Simulation summary

## W2Ga3Al4 in C2/m
r²SCAN results
closest W–Ga contact distance: 2.59 Å
closest Ga–Ga contact distance: 2.63 Å
closest Al–Al contact distance: 2.64 Å

## aluminium oxide in P1
r²SCAN results
closest Al–O contact distance: 1.74 Å

## copper(I) aluminate in I-42d
r²SCAN results
closest Al–O contact distance: 1.76 Å
closest Cu–O contact distance: 2.11 Å

## intermetallic BaPt₂Al in Pmmn
r²SCAN results
closest Pt–Al contact distance: 2.56 Å
closest Ba–Pt contact distance: 3.40 Å

## Cl₇GaGe₃ in C2/m
r2SCAN+rVV10 results
closest Ge–Cl contact distance: 2.63 Å
closest Ga–Cl contact distance: 3.02 Å

## Mg2ZnIn in Pmmm
r²SCAN results
closest Mg–Mg contact distance: 2.93 Å
closest Mg–Zn contact distance: 2.97 Å
closest Mg–In contact distance: 3.07 Å

## K₃Pu₃S₈Te in R-3m
r2SCAN+rVV10 results
closest Te–S contact distance: 2.69 Å
closest Pu–S contact distance: 2.80 Å
closest K–S contact distance: 3.19 Å

## intermetallic Mg₃RuRh₂Ga₃ in P-62m
r²SCAN results
closest Ru–Ga contact distance: 2.56 Å
closest Rh–Ga contact distance: 2.61 Å
closest Mg–Rh contact distance: 2.72 Å

## nickel indium tin selenide (Ni₃InSnSe₂) in R-3m
r²SCAN results
closest Ni–Se contact distance: 2.28 Å
closest Ni–Sn contact distance: 2.72 Å
closest Ni–In contact distance: 2.81 Å

## rubidium gallium bromide (Rb₅GaBr₆) in C2/m
r2SCAN+rVV10 results
closest Ga–Br contact distance: 3.23 Å
closest Rb–Br contact distance: 3.37 Å

## rubidium phosphide (Rb₄P₃) in Cmcm
r2SCAN+rVV10 results
closest P–P contact distance: 2.18 Å
closest Rb–P contact distance: 3.44 Å

## intermetallic Y₄ZnAl in P4/mmm
r²SCAN results
closest Y–Zn contact distance: 3.09 Å
closest Y–Al contact distance: 3.14 Å